Simulation summary

[GGA-PBEsol] RbLiGeF₆ (P312): electron effective mass = 0.71 electron masses
[rSCAN] InAl₃P₃Sb (Pmm2), under uniaxial strain of -1% in the [001] direction: hole mass (harmonic mean over directions) = 0.288 m_e, energy relative to the unstrained cell = 0.577 meV/atom, uniaxial stress, positive in tension = -0.746 GPa
[r²SCAN] Fe₂Co₅Ni₃ (P3m1), in the Ru₂Co₅Ni₃ lattice: magnetic moment = 1.68 μB per atom
[GGA-PBEsol] BaSrZnLaTe₄ (P2/m): elastic Debye temperature = 176.0 K